Within G₀W₀@HSE06, ErBiW2O9 (Pnma) (on the r2SCAN structure) (remark: 4f levels left out) is found to have a calculated Eg^dir of 5.16 eV. rhombohedral Sb2Te3 (R-3m) (on the r2SCAN+rVV10 structure) was studied in HLE17, where its calculated Eg^dir equals 0.44 eV.